- Rb₂MoO₂S₂ (space group C2/c): r²SCAN+rVV10 conduction-band density-of-states effective mass 4.0 m_0, N_c at 300 K 2e+20 cm⁻³, E_CB2 − E_CB1 0.35 eV, hole mass 1.9 m_0, valence-band density-of-states effective mass 4.2 m_0, N_v at 300 K 2.1e+20 cm⁻³